Computed values

r2SCAN+rVV10 run on antiparallel bilayer ZrSe2 sliding from AbC AcB to AbC BaC stacking, site order: bottom to top, uppercase = anion (remark: not checked against measurements) finished: energy of a shear domain wall (Frenkel-Kontorova model) = 0.640 eV/nm, energy of a tensile domain wall (Frenkel-Kontorova model) = 1.005 eV/nm, width of a tensile domain wall (Frenkel-Kontorova model) = 7.20 nm